compound; system; theory; remark; harmonic vibrational frequency [cm-1]
hydroxylated (101) face of α-cristobalite SiO2 with 4.9 OH nm⁻² present as single silanols; "band of the skeletal bend at C bonded to O and Ru (mixed with the skeletal bend at Ru bonded to six C and O; bend of OH bonded to Ru and Si; the 3rd highest in wavenumber of 3 such; one mode per cell) at the reacting site after the step Ru(chd)(CO)3 → Ru(chd)(CO)2* + CO (chd = 1,3-cyclohexadiene), A_cell = 1.6 nm²"; rev-vdW-DF2; "such values missed their lab check in r2SCAN+rVV10; the product may have lower forms; less sure, as it couples to atoms that were held"; 429